AlRu (Pm-3m, #221), S bound to the Ru vacancy, 7 Ru and 4 Al neighbouring S, after migration of one Al from its own sublattice to that of Ru by r2SCAN meta-GGA (remark: not checked against measurements) => ZPE-uncorrected E_bind(S_i–vacancy) with attraction taken as positive 3.33 eV, interstitial S–vacancy binding energy including zero-point energy (positive = attractive) 3.36 eV